Computed values

formula & system & method & remark & result \\
\hline
amorphous GaZnO_x (Ga/Zn = 5/1) & Ga atom (bonded to 4 O at 1.81 to 1.92 Å), melt-quench model no. 8, without defects & r2SCAN with semicore states & such values missed their lab check; a learned potential made the glass & ⁷¹Ga quadrupolar coupling constant C_Q 17.0 MHz \\
amorphous GaZnO_x (Ga/Zn = 2/1) & Ga atom (neighbours O at 1.93, 1.97, 1.98, 2.02 and 2.19 Å; H at 1.67 Å; nearest metal Ga at 2.81 Å; 1.67 Å from the defect) at interstitial H (charge -1; as H on metal; nearest metals Ga at 1.7 Å, Zn at 1.8 Å, Ga at 2.2 Å, Zn at 3.0 Å and Ga at 3.1 Å) & r²SCAN & such values missed their lab check; a learned potential made the glass; usually not the lowest form at this charge & ⁷¹Ga quadrupolar coupling constant C_Q 14.0 MHz; quadrupolar asymmetry parameter η$_{Q}$ 0.41 \\
amorphous InGaO_x (In/Ga = 1/5) & Ga atom (bonded to 5 O; 3.38 Å from the defect) at interstitial H (charge -1; as a hydroxyl; nearest metals Ga at 2.4 Å, Ga at 2.5 Å, In at 2.6 Å, Ga at 3.0 Å and Ga at 3.1 Å) & r²SCAN & such values missed their lab check; a learned potential made the glass; metals trap two of the electrons, and in HSE06 such forms are almost never as stable as charge +1 & ⁷¹Ga quadrupolar coupling constant C_Q -16.3 MHz; quadrupolar asymmetry parameter η$_{Q}$ 0.39 \\
amorphous-phase Ga$_{2}$O$_{3}$ & Ga atom (bonded to 5 O; 3.23 Å from the defect) at an O vacancy (charge +2; the missing O was bonded to 3 Ga; nearest metals Ga at 2.1 Å, Ga at 2.1 Å, Ga at 2.2 Å, Ga at 3.1 Å and Ga at 3.1 Å) & r²SCAN & such values missed their lab check; a learned potential made the glass & ⁷¹Ga quadrupolar coupling constant C_Q 14.9 MHz; quadrupolar asymmetry parameter η$_{Q}$ 0.20 \\